First-principles data

According to optB88-vdW//rev-vdW-DF2, scission of surface-bound Al(CH₃)₃F into surface-bound Al(CH₃)₂F and CH₃ on Pt(111) (remark: this method puts whole depositions too far uphill; a bond is so stretched that an adsorbate may be little more than its pieces) has a reaction energy at infinite separation of the adsorbed species of -0.67 eV.

At the HISS level, an N vacancy near the interface of SiO2 on Si3N4 (model 2) (4.9 Å into the amorphous Si3N4 from interface 2, at a site bonded to 3 Si, Fermi level at the VBM of amorphous Si3N4, against N2 molecules) (remark: one site in one model; the carrier is trapped on other atoms nearby; its rebonding leaves an atom further out short of a bond; not checked against measurements) shows a formation energy, charge state +2 of -0.33 eV.

At the r2SCAN+rVV10 level, sphalerite-type Al₀.₆₇Sc₀.₃₃N with P on 2.08% of the anion positions (zero pressure, one Al₃₂Sc₁₆PN₄₇ SQS) (remark: the same calculation in HSE06 missed its lab check) shows a calculated VBM–CBM gap (counting any defect levels) of 2.70 eV.

According to HISS, a C vacancy near the interface of SiO2 on 4H-SiC(1-100) (2.0 Å into the 4H-SiC from interface 1, at a site bonded to 4 Si, Fermi level at the VBM of 4H-SiC, against graphite) (remark: one site in one model; not checked against measurements) has a formation energy, charge state 0 of 5.15 eV, a formation energy, charge state -1 of 8.43 eV and a formation energy, charge state -2 of 11.69 eV.

At the r²SCAN level, an O atom (bonded to 3 Ga; 3.16 Å from the defect) at an O vacancy (charge +2; the missing O was bonded to 1 In and 2 Ga; nearest metals In at 2.0 Å, Ga at 2.3 Å, Ga at 2.5 Å, Ga at 3.5 Å and Ga at 3.7 Å) in amorphous InGaZnO_x (In/Ga/Zn molar ratio 2/3/1) (remark: such values missed their lab check; a learned potential made the glass; includes a lasting rearrangement of the glass) shows a C_Q (e²qQ/h) of ¹⁷O of 5.30 MHz and a ηQ of 0.37.

At the HSE06 level, Na_Zn-N_O in B4 ZnO (charge +2, spin 1, about C1 symmetry, nucleus: O with 1 N at 1.25 Å, 1 Zn at 2.11 Å and 1 Na at 2.21 Å, 1.25 Å from the atom with the most spin) shows a ¹⁷O HFC principal value Aii (lowest in magnitude) of 28.4 MHz, an intermediate-magnitude principal value of the ¹⁷O hyperfine tensor of -44.1 MHz, a principal component of A(¹⁷O) with the largest absolute value of -68.3 MHz and a core spin-polarisation contribution to A_iso(¹⁷O) of 45.7 MHz.

According to harmonic transition-state theory on optB88-vdW//rev-vdW-DF2, the reaction HCOOH* → HCO* + OH* on Ru(0001) precovered with 2.9 tmm per nm² (1.02 nm² cell, tmm: trimethylenemethane) (remark: the same calculation in rev-vdW-DF2 missed its lab check on clean surfaces' barriers; an adsorbed state may be short-lived) has a log10 of the backward rate constant in site⁻¹ s⁻¹ at 300 °C and unit coverages of 8.6.

According to r2SCAN+rVV10, the reaction O-H* + TiCl4 → O-TiCl3* + HCl (first ligand exchange) on hydroxylated (0001) surface of hexagonal La₂O₃ with 10.0 OH groups per nm² (1.20 nm² surface cell) (remark: not checked against measurements; other bonds change too) has a reactant adsorption energy (negative if bound) of -3.57 eV.

According to r2SCAN+rVV10, the reaction Al* + 3 F* + 3 H2O(g) → Al vacancy + Al(OH)3(g) + 3 HF(g) at a top Al atom (originally bonded to 6 F) on α-AlF₃(011̄2) at its sixfold-coordinated site (1.92 nm² surface cell) (remark: this method missed its lab check on which materials etch) has an overall reaction energy, normalised to the number of atoms removed of 7.21 eV.

According to PBEsol + Kubo-Greenwood, randomly distributed substitutional Mo on Ti sites in TiSi₂ [Fddd] (c = 2.9/100 per lattice site, or 9% relative to Ti sites only, static ions, directional average) (remark: the extrapolation to zero broadening is over 20% unsure) has a residual electrical resistivity of 20.8 μΩ-cm and a specific residual resistivity of the defects ρ0/c of 7.3 μΩ cm per % of sites.

According to r2SCAN+rVV10, a bilayer of BiTeCl (Cl-Bi-Te from the bottom) on BiTeCl (Te-Bi-Cl from the bottom) in AbC AcB stacking (stacking order: bottom → top, anions: uppercase) (remark: not checked against measurements) has an E_VBM − E_vac (top-side vacuum, k at 0.24 of Γ→K) of -6.132 eV, a proportion of the valence-band-edge state localised in layer 1 from the bottom of 19 %, a proportion of the valence-band-edge state localised in layer 2 from the bottom of 81 %, a CBM at Γ vs. vacuum (top surface) of -4.098 eV, a share of the CBM partial charge density in layer 1 from the bottom of 71 % and a share of the CBM partial charge density in layer 2 from the bottom of 29 %.

At the HSE06 level, F on O's site next to La on Hf's site in monoclinic HfO2 [P21/c] (charge +1, spin 1/2, on the O site with 3 Hf at a mean 2.08 Å, about C1 symmetry, nucleus: La with 6 O at 2.28 to 2.43 Å and 1 F at 2.32 Å, part of the defect, 2.35 Å from the atom with the most spin) (remark: the isotropic part lacks core polarization) shows a ¹³⁹La A-tensor principal component (smallest in magnitude) of 80.8 MHz, an intermediate-magnitude principal value of the HFC tensor A(¹³⁹La) of 81.6 MHz and a largest-magnitude principal value of the ¹³⁹La hyperfine tensor of 203 MHz.

According to HSE06+D3(BJ), an O vacancy near the interface of amorphous SiO₂ on monolayer MoS₂ (site in the amorphous SiO₂ film, 4.0 Å off interface 2, CN = 2 (Si)) (remark: one site in one model; one charge is only metastable; this method missed its lab check) has a (+2/+1) charge transition level above the VBM of monolayer MoS₂ of -0.14 eV, a thermodynamic (+2/+1) charge-state transition level below the CB minimum of single-layer MoS₂ of 2.26 eV, a defect level (+2/+1) above EV of a-SiO₂ of 2.61 eV, a thermodynamic transition level (+2/+1), energy below the conduction band minimum of amorphous SiO₂ of 4.86 eV, a (+2/0) charge transition level above the VBM of monolayer MoS₂ of -0.35 eV and a thermodynamic (+2/0) charge-state transition level below the CB minimum of single-layer MoS₂ of 2.47 eV.

At the HSE06 on r2SCAN geometries level, a Ga atom (neighbours O at 1.79, 1.87 and 1.94 Å; nearest metal Ga at 3.01 Å; 1.7 Å from the defect) at an O vacancy (charge +1; the missing O was bonded to 3 Ga; nearest metals Ga at 1.5 Å, Ga at 1.7 Å, Ga at 3.0 Å, Ga at 3.2 Å and Ga at 3.6 Å) in amorphous Ga-Zn oxide (Ga:Zn = 5:1) (remark: not checked against measurements; a learned potential made the glass; this method's Ga and In couplings were 30 to 70% too small in two measured radicals; the isotropic part lacks core polarization; this form is never the stable one in HSE06) shows a ⁶⁹Ga isotropic HFC constant of 762 MHz, a smallest-magnitude principal component of the ⁶⁹Ga HFC tensor of 710 MHz, a gallium-69 principal hyperfine parameter A of intermediate magnitude of 716 MHz and a ⁶⁹Ga hyperfine tensor eigenvalue of greatest magnitude of 860 MHz.

At the r2SCAN ΔSCF on r2SCAN+rVV10 geometries level, a Mo atom (in Cl3Mo; bonded to 3 Cl, and to 3 Si of the surface) of reacted MoCl5 (split into Cl3Mo (on Si) and 2 × Cl (on Si)) on bare Si(100) in the p(2×2) buckled-dimer reconstruction (0.85 nm⁻² coverage) (remark: not checked against measurements; other products may be lower; about the mean of a spin-split line; less sure for a transition metal in a compound) shows a Mo 3d5/2 BE shift from Mo bonded to 6 C in gaseous hexacarbonylmolybdenum of -1.53 eV, an initial-state part of the Mo 3d5/2 shift (relative to Mo bonded to 6 C in gaseous hexacarbonylmolybdenum) of 0.97 eV and a final-state (screening) part of the Mo 3d5/2 shift (relative to Mo bonded to 6 C in gaseous hexacarbonylmolybdenum) of -2.50 eV.

According to r²SCAN, the N_O defect in cubic Sc₂O₃ [Ia3̄] (total magnetization (μB): 1 for q = 0, 0 for q = -1) has a total mass-weighted distortion ΔQ (0/-1) of 1.58 amu^½ Å and a largest single-atom relaxation between charge states 0 and -1 of 0.11 angstrom.

At the ωB97X-D3(BJ) level, the gas-phase ligand exchange MoCp2Cl2 + SiH3N(CH3)2 → Mo(N(CH3)2)Cp2Cl + SiH3Cl shows an entropy of the singlet transition state for step 1 of 2 relative to the separated reactants at 298 K and 1 bar of -215.1 J/(mol K) and a ΔZPVE (TS minus isolated reactants, singlet PES, step 1 of 2) of 6.5 kJ mol⁻¹.

According to HSE06, V_Ga-P_N in α-GaN (total magnetization (μB): 1 for q = -2, 0 for q = -3) (remark: the same atoms are lower as another defect) has a total mass-weighted distortion ΔQ (-2/-3) of 1.73 amu^½ Å and a largest single-atom relaxation between charge states -2 and -3 of 0.17 angstrom.

According to transition-state theory on HSE06-D3(BJ)//r2SCAN+rVV10, the reaction La-O-H* + SiCl4 → La-O-SiCl3* + HCl (next cycle's ligand exchange; following O-H* + LaCp3 → O-La(C5H5)2* + CpH and then O-La(C5H5)2* + H2O → O-La(C5H5)(OH)* + CpH and then O-La(C5H5)(OH)* + H2O → O-La(OH)2* + CpH; the grafted La is bonded to two O and two OH of the surface) on α-cristobalite SiO2(101) with 4.9 single silanols per nm² (1.63 nm² cell) (remark: r2SCAN+rVV10 missed its lab check on barriers; a lower path may exist; the starting surface has a lower form) has a base-10 logarithm of the rate constant (in s⁻¹) for surmounting the barrier from an intermediate at 100 °C of 6.2, a base-10 logarithm of the rate constant (in s⁻¹) for surmounting the barrier from an intermediate at 200 °C of 7.6, a base-10 logarithm of the rate constant (in s⁻¹) for surmounting the barrier from an intermediate at 300 °C of 8.5 and a base-10 logarithm of the rate constant (in s⁻¹) for surmounting the barrier from an intermediate at 400 °C of 9.2.

According to r2SCAN on r2SCAN+rVV10 geometries, reacted trimethyl(pyrrolidino)silane (turned into C7H18NSi (with H from the slab, with no bond to the surface)) on hydroxylated anatase TiO₂(001) surface (4.7 terminal OH/nm²) (0.78 nm⁻² coverage) (remark: the real surface's full reconstruction is left out; other products may be lower) has an adsorbate-induced vacuum level shift relative to the adsorbate-free surface of -1.68 eV.

According to r2SCAN+rVV10//rev-vdW-DF2, the reaction Ta(CH3)3Cl2* → Ta(CH3)2Cl2* + CH3* on Al-terminated Al3Ta(110) precovered with 3.6 CH3CH(CH2)CH3 per nm² (1.4 nm² cell) (remark: the same calculation in rev-vdW-DF2 missed its lab check on clean surfaces' barriers; it binds differently on the clean surface; DFT didn't follow the whole path; the clean surface's value is doubtful) has an ETS(covered) − ETS(clean), both relative to the gas phase of 0.82 eV.

At the r2SCAN-D4/SMD//B3LYP-D4 level, the breaking of the Si-N bond by NH₂O⁻(aq) in SiN_x modeled as the cluster SiF₃-N(SiH₃)₂ (associative pathway, 3 additional explicit waters, etchant concentration 1 mol/L) (remark: this method missed its lab check; the change with temperature is unreliable; ωB97M-V's Si-N barriers are far below those from measured etch rates) shows a log₁₀(k_TST/s⁻¹) per bond (80 °C, [etchant] = 1 M) of 6.8.

At the TASK on r2SCAN+rVV10 geometries level, 2H-stacked WSe₂ (P63/mmc) in which bromine substitutes for 2.08% of the selenium atoms (impurity density 6.7×10²⁰ cm⁻³) (bulk layered compound, periodic impurities in the neutral charge state, lattice vectors from r2SCAN+rVV10 before doping, SOC off) (remark: the same calculation in HSE06 missed its lab check) shows an optical mass for the same number of electrons added to the frozen bands of the undoped host of 0.569 m_0 and an unscreened plasma energy Ep for an equal density of conduction electrons in the frozen band structure of the undoped crystal of 1.28 eV.

At the HSE06 level, C on N's site next to Sc on Al's site in wurtzite AlN [P63mc] (in its lowest form at each charge) (remark: the pair may not be bound; not checked against measurements) shows an algebraically smallest eigenvalue of Pij, the elastic dipole tensor, in the -1 charge state with EF at the valence-band edge (positive if the crystal expands) of 2.7 eV, a median eigenvalue of Pij for q = -1 and EF = Ev (positive = lattice expansion) of 21.5 eV and an elastic dipole tensor, max. principal value (q = -1, EF at VBM, > 0 for expansion) of 21.5 eV.